Simulation summary

DFT (r2SCAN) run on ordered SrMg₀.₅Zn₀.₅Au [Ibam] finished: bulk elastic modulus = 46 GPa
DFT (r2SCAN) run on RbRhSe₂ [R-3m] finished: bulk elastic modulus = 58 GPa
r2SCAN+U run on BH₂Mn₂NaO₁₁Si₃ [P-1] finished: bulk elastic modulus = 84 GPa
r2SCAN+rVV10 run on ordered HgGeAs₁.₅P₀.₅ [C2] finished: bulk elastic modulus = 67 GPa